Simulation summary

We ran ωB97M-V//r2SCAN+rVV10 on the reaction O-H* + WF6 → O-WF5* + HF on methylated amorphous SiO2 (a model of SiOCH), with 2.8 Si-CH3 and 1.4 OH per nm² (1.45 nm² cell) (remark: r2SCAN+rVV10 missed its lab check on barriers; one patch of a glass that a learned potential made; the slab may have a lower form) and found that its activation barrier (from the adsorbed state) is 0.93 eV and its transition-state energy (relative to the separated reactants) is 0.43 eV.
We ran LAK on r2SCAN geometries on an In atom (neighbours O at 2.07, 2.10, 2.15, 2.19, 2.32 and 2.39 Å; nearest metal In at 3.20 Å; 3.29 Å from the defect) at interstitial H (charge 0; as H on metal; nearest metals Zn at 1.7 Å, Zn at 1.7 Å, Ga at 2.8 Å, In at 3.1 Å and In at 3.2 Å) in amorphous InGaZnO4 (cooled at 3 K/ps) (remark: a learned potential made the glass; the structure isn't a minimum in HSE06; this form is never the stable one in HSE06) and found that its net s spin on the atom (in its PAW sphere) is -0.002 electrons, its net p spin on the atom (in its PAW sphere) is -0.002 electrons and its net d spin on the atom (in its PAW sphere) is 0.001 electrons.